crystal	space group	system	functional	remark	magnetization M [μB/atom]	observed
InMnVBr6	P312	-	r2SCAN	-	0.78	-
V-Au compound V$_3$Au$_5$	Amm2	-	BLYP	doubtful	0.27	-
Pb$_2$CoZnO$_2$Se$_2$	P3m1	-	HLE17	not the ground state	0.37	-
Heusler FeCo$_2$Ge	Fm$\bar{3}$m	under uniaxial strain of +1.6% in the [111] direction, other dimensions fixed	HSE06	-	1.50	unstrained FeCo2Ge (L2_1, Fm-3m): saturation moment per atom 1.43 μB